First-principles data

r²SCAN gives Au5 Sn1 in R32 an average partial charge on gold by Bader partitioning of -0.18 e and an average partial charge on tin by Bader partitioning of 0.88 e.